Q: What does r2SCAN give for VWGe2Si2 in C2/m?
A: The density of states within about 0.2 eV of the Fermi level is 0.333 states/eV per atom, the Drude plasma energy (mean over directions) is 3.789 eV and the resistivity times mean free path, ρλ (mean over directions) is 16.96 10⁻¹⁶ Ω m².